At the r²SCAN level, the (0001) surface of PbMgO3 in R-3 (against: InP) (remark: about 0.5 eV more on a face of like energy) shows an ionisation potential from a semi-local functional of 6.36 eV and a depth of the conduction band minimum below the vacuum level in semilocal DFT of 4.82 eV.
At the a search for surface states (r²SCAN) level, cubic ordered In₀.₈₇₅Al₀.₁₂₅Sb in F-43m (remark: a narrow gap among heavy atoms, without spin-orbit coupling) shows a theoretical extent of unoccupied surface states into the band gap of 0.00 eV, a theoretical extent of occupied surface states into the band gap of 0.00 eV and a theoretical energy range of the band gap covered by surface states of 0.00 eV.
At the r²SCAN level, tetragonal TaFe₃Ni₁₂ in P4/mmm shows an E_surf for the lowest-energy termination of the most easily formed face of 2.51 J/m2 and a WF of the most easily formed facet in its most stable termination of 4.46 eV.
At the r²SCAN level, tetragonal PrNiB₄ in I4/mmm shows an E_f of -0.56 eV atom⁻¹.
At the r²SCAN, against HSE06's band edges level, interstitial Cu in Ca3Mg2Cu2P4 in P-3m1 shows a donor ionisation energy (EC − ED) of 0.28 eV, an acceptor level above the VBM of 0.91 eV and a depth ΔE of the deepest defect level from the closer of Ec and Ev of 0.28 eV.
At the a search for surface states (r²SCAN) level, triclinic In₃TaO₇ in P-1 (remark: the crystal distorts in a learned potential) shows a theoretical extent of unoccupied surface states into the band gap of 0.00 eV, a theoretical extent of occupied surface states into the band gap of 0.21 eV and a theoretical energy range of the band gap covered by surface states of 0.21 eV.
According to r²SCAN, monoclinic Ta₁₈GaGe₁₁ in C2 (no spin) has a density of 13.88 g/cm³, a cohesive energy (E_coh) of 6.63 eV atom⁻¹ and an electronic DOS g(EF) of 0.542 per eV per atom.
According to HSE, tetragonal Zn₄TeSe₂S in I-42m has an E_f of -0.81 eV atom⁻¹.